DFT results

* InGaZnO₄ (amorphous, low density, 5.24 g/cm³), O atom (bonded to 1 In and 2 Zn at 1.87 to 2.00 Å), undefected host, quenched structure no. 3: r2SCAN (remark: such values missed their lab check; a learned potential made the glass) C_Q(¹⁷O) 5.13 MHz, EFG asymmetry parameter η 0.64